HSE06 hybrid DFT run on orthorhombic ordered Ba0.25Sr0.75O2 (Immm, orthorhombic) finished: average bond length from Sr to its 10 closest atoms = 2.641 angstrom